Cl at the Σ11 (113)[1-10] symmetric tilt grain boundary in fcc Ir, one solute atom per 0.86 nm² / r²SCAN (remark: not checked against measurements) / free-surface segregation energy from a substitutional site in bulk Ir (negative if bound) (solute left where the cleavage finds it): -6.47 eV